Computed values

Crystal & Symmetry & System & Method & r2SCAN work of adhesion to Cu(111) [J/m2] & W$_{ad}$/W$_{coh}$ with Cu(111) (r2SCAN) \\
\hline
NiCoTa$_{2}$B$_{2}$ & Pmc2$_{1}$ & partner: Cu(111), face: (1 0 0) & r²SCAN & 3.63 & 1.16 \\
ScTi14Re5OsB18 & Pm & - & r²SCAN & 3.62 & 1.15 \\